Computed values

| compound | symmetry | method | reflectivity (450 nm) [%] | reflectivity (550 nm) [%] | reflectivity (633 nm) [%] | reflectivity (650 nm) [%] |
|---|---|---|---|---|---|---|
| Y3MoB7 | Cmcm | r2SCAN | 40 | 43 | 42 | 41 |
| AlAuSr | No. 129 | r2SCAN | 64 | 59 | 57 | 58 |
| MoNb<sub>3</sub>Ta<sub>2</sub> | No. 65 | r2SCAN | 55 | 54 | 55 | 55 |
| InV<sub>4</sub>GeC<sub>2</sub> | No. 187 | r2SCAN | 45 | 51 | 53 | 52 |
| AgCu<sub>3</sub>Sr<sub>2</sub>P<sub>4</sub> | No. 115 | r2SCAN | 33 | 25 | 37 | 38 |
| Tb2Ni2Sn | P4/mbm | r2SCAN | 55 | 52 | 57 | 57 |
| Zr<sub>5</sub>MgN<sub>6</sub> | No. 12 | r2SCAN | 16 | 74 | 82 | 83 |
| PtPd<sub>3</sub>Ca<sub>4</sub> | No. 123 | r2SCAN | 50 | 68 | 73 | 73 |
| Zn<sub>12</sub>Tm | No. 139 | r2SCAN | 72 | 66 | 61 | 60 |
| Nb3Co5 | Cmmm | r2SCAN | 55 | 54 | 56 | 56 |
| Zn<sub>2</sub>Cu<sub>2</sub>MgLa | No. 164 | r2SCAN | 54 | 54 | 62 | 64 |
| Ni<sub>3</sub>B | No. 11 | r2SCAN | 46 | 55 | 64 | 64 |
| GaZn<sub>8</sub> | No. 139 | r2SCAN | 75 | 90 | 95 | 95 |
| Pt<sub>4</sub>Sr<sub>3</sub>Sb<sub>4</sub> | No. 71 | r2SCAN+rVV10 | 40 | 47 | 53 | 54 |
| ScNd<sub>2</sub>Si<sub>2</sub> | No. 127 | r2SCAN | 46 | 46 | 47 | 47 |
| Sn<sub>4</sub>Ga<sub>4</sub>Ba<sub>3</sub> | No. 71 | r2SCAN | 52 | 52 | 49 | 48 |
| Ag<sub>5</sub>S<sub>2</sub>F<sub>2</sub> | No. 12 | r2SCAN | 23 | 17 | 14 | 15 |
| Pt<sub>2</sub>LuSi<sub>2</sub> | No. 139 | r2SCAN | 47 | 50 | 54 | 57 |
| SnTaNi<sub>2</sub> | No. 194 | r2SCAN | 50 | 53 | 47 | 46 |
| Heusler InAu<sub>2</sub>Pr | - | r2SCAN | 42 | 67 | 76 | 77 |
| Pd<sub>6</sub>Mg<sub>2</sub>BP | No. 2 | r2SCAN | 48 | 51 | 52 | 52 |
| Zn<sub>2</sub>AgTi | No. 225 | r2SCAN | 39 | 48 | 48 | 48 |
| Zr<sub>6</sub>C<sub>2</sub>N | No. 136 | r2SCAN | 38 | 40 | 42 | 42 |
| AuFeNb<sub>2</sub> | No. 123 | r2SCAN | 54 | 59 | 60 | 61 |
| GaLa<sub>2</sub>P | No. 63 | r2SCAN+rVV10 | 38 | 40 | 37 | 37 |
| AlSc<sub>2</sub> | No. 139 | r2SCAN | 44 | 48 | 62 | 63 |
| Cu<sub>4</sub>ScY<sub>2</sub>Ge<sub>4</sub> | No. 71 | r2SCAN | 47 | 46 | 50 | 51 |
| ZnPtIrTi | No. 119 | r2SCAN | 54 | 53 | 53 | 53 |
| AuAg<sub>2</sub>Ca<sub>3</sub> | No. 65 | r2SCAN | 51 | 59 | 60 | 61 |
| In<sub>8</sub>Zn<sub>3</sub>Ca<sub>3</sub> | No. 71 | r2SCAN | 70 | 70 | 67 | 67 |
| Ti3InC2 | P63/mmc | r2SCAN | 52 | 47 | 51 | 50 |
| AuPdNb<sub>6</sub> | No. 200 | r2SCAN | 66 | 66 | 65 | 65 |